Crystal	Symmetry	Case	Functional	Remark	Result
amorphous HfO2 with 6.7 OH per nm²	-	loss peak (mostly the O-H stretch of OH bonded to two Hf) in the infrared difference spectrum (after less before, reacting groups only, field normal to the surface, 20 cm-1 line width) of the step O-H* + SiMe3(NMe2) → O-SiMe3* + HNMe2, 1.2 nm² cell	r2SCAN+rVV10	such values missed their lab check in r2SCAN+rVV10; one small patch, and a learned potential made the glass; the product may have lower forms	ω_harm 3855 1/cm
Q³ α-cristobalite SiO2(101) surface (4.9 SiOH nm⁻²)	-	band of the O-H stretch of weakly hydrogen-bonded OH bonded to Si (the higher in wavenumber of 2 such; 2 modes per cell) at the reacting site after the step O-H* + HfCp2Me2 → O-Hf(C5H5)2Me* + CH4, 1.6 nm² surface cell	DFT (PBEsol)	not checked against measurements; the product may have lower forms; rough, from few k-points	per-cell infrared absorption intensity summed over x and y in the surface plane 700 km/mol
EtOH adsorbed on fluorinated anatase TiO2(001), with 4.7 terminal F per nm²	-	intact molecule, surface coverage 0.78 nm^-2	r2SCAN+rVV10	the real surface's reconstruction is left out	net atoms-in-molecules (Bader) charge on the adsorbate 0.13 e; vacuum energy level shift on adsorption -1.02 eV
diamond(100)-(2×1), with one H on each dimer atom	-	etch step H(g) → H (on its neighbour C), with the surface's C-C parted (the first reaction of H• near the C-C back bond of (*C)2(*CH)CH), 1.01 nm² cell	ωB97M-V//r2SCAN+rVV10	r2SCAN+rVV10 missed its lab check on barriers; another bond may react more easily; semilocal DFT tends to lower or remove radicals' barriers	intrinsic activation energy (relative to the adsorbed reactant) 1.71 eV; ETS relative to the separated reactants 1.76 eV; reverse barrier 0.98 eV; overall barrier (largest rise from any state to a later one) 1.76 eV
bare β-Si3N4(10-10)	-	C atom (bonded to 3 H and N; one of 8 alike) of intact adsorbed Hf(NMe2)4, coverage 0.76 per nm²	r2SCAN on r2SCAN+rVV10 geometries	at best metastable, as a reacted form is lower; a bond of the surface opens	net Bader charge of the carbon atom in the ground state 0.47 e; C Bader charge (core-hole state, incl. hole charge) -0.74 e; core-hole-induced increase in the adsorbate's Bader electron count (overestimates CT) 0.15; range of initial-state C 1s core-level shifts among like atoms (max − min) 1.01 eV
Ge(100)-(2×1), with one H on each dimer atom	-	etch step (*Ge)2(*GeH)Ge• + CCl4(g) → (*Ge)2(*GeH)GeCl + CCl3(g) (the dangling bond taking Cl from CCl4), 1.28 nm² cell	transition-state theory on RPBE//r2SCAN+rVV10	r2SCAN+rVV10 missed its lab check on barriers; semilocal DFT tends to lower or remove radicals' barriers	log₁₀[r(1 Torr, 25 °C)/s⁻¹] for reaction from the gas phase (r per free site) -2.0; log₁₀[r(1 Torr, 250 °C)/s⁻¹] for reaction from the gas phase (r per free site) -0.2; log₁₀[r(1 Torr, 600 °C)/s⁻¹] for reaction from the gas phase (r per free site) 0.9
4H-SiC	-	carbon-site vacancy next to scandium incorporated on the silicon sublattice (VC–ScSi), hk pair with h on the C sublattice and k on the Si sublattice, net magnetic moment 0 μB when the charge is -1 and 1 μB when it is -2	hybrid DFT (HSE06)	the spin is unsure; a lower electronic state was found; such values missed their lab check	relaxation energy in charge state -1, from the equilibrium geometry of charge state -2 0.48 eV; Huang–Rhys factor for lattice relaxation after the charge-state change -2 → -1, evaluated in charge state -1 9.9; effective phonon energy ħΩ in charge state -1, along the -1/-2 configuration coordinate 43 meV; relaxation energy in charge state -2, from the equilibrium geometry of charge state -1 0.49 eV; Huang–Rhys factor for lattice relaxation after the charge-state change -1 → -2, evaluated in charge state -2 9.7; effective phonon energy ħΩ in charge state -2, along the -1/-2 configuration coordinate 45 meV
the aqueous cleavage of the Ge-Ge bond of Ge(GeH3)2(OH)-GeH3 (a cluster model of germanium) by water (helped by H3PO4)	-	3 further explicit waters, etchant at 1 mol/L, direct path with no adduct	ωB97M-V/C-PCM//B3LYP-D4	this method missed its lab check; in ωB97M-V/SMD it lies below a neighboring minimum, so is no barrier from that side	free energy of the second transition state (3 hydrogen transfers) with respect to the isolated reactants at 25 °C 147.4 kJ/mol
gas-phase dissociation LaCl2(NHtBu) → LaCl(NHtBu) + Cl	-	-	PBE0-D3(BJ)//ωB97X-D3(BJ)	not checked against measurements	D_0 5.27 eV
amorphous In-Ga-Zn-O (In:Ga:Zn = 3:1:1)	-	O atom (bonded to 3 In; 3.75 Å from the defect) at an O vacancy (charge 0; the missing O was bonded to 4 In; nearest metals In at 1.8 Å, In at 2.1 Å, In at 2.4 Å, In at 2.6 Å and In at 3.8 Å)	DFT (r2SCAN)	not checked against measurements; a learned potential made the glass; with the core hole its sign may differ	initial-state O 1s core-level binding energy shift relative to the O average in the defect-free film -0.08 eV; O 1s BE shift (initial state only, same atom, defective minus pristine) -0.02 eV
β-Ga2O3	C2/m	Al on Ga's site next to a vacancy of O, on the Ga site with 6 O neighbours at a mean 2.00 Å and the O site with 3 Ga neighbours at a mean 1.87 Å, net spin 1 μB at charge +1 and 0 μB at charge 0, in a metastable form at charge +1	r2SCAN + one-dimensional multiphonon theory with HSE06 coupling	one charge is never the lowest (negative U); the pair isn't bound at some charges; the host also self-traps holes; from an extrapolated curve; such values missed their lab check badly, and real capture can be far faster	hole capture cross section by direct multiphonon emission at 300 K for the defect in charge state 0 4.5e-15 cm²
BN	-	recoiling B atom, hexagonal BN structure, atom with 3 N neighbours, 192 atoms at 0 K, lattice from r2SCAN+rVV10, recoil direction [-1 0.31 0.69 0.57] (47° from a bond), passing 0.8 Å from the N atom 4.0 Å along the path	r2SCAN molecular dynamics	-	peak kinetic energy of the most energetic secondary recoil for a primary recoil of 27.1 eV 2.6 eV; peak kinetic energy of the most energetic secondary recoil for a primary recoil of 29.7 eV 3.4 eV; peak kinetic energy of the most energetic secondary recoil for a primary recoil of 35.7 eV 8.2 eV; peak kinetic energy of the most energetic secondary recoil for a primary recoil of 39.1 eV 11.9 eV; peak kinetic energy of the most energetic secondary recoil for a primary recoil of 42.8 eV 15.8 eV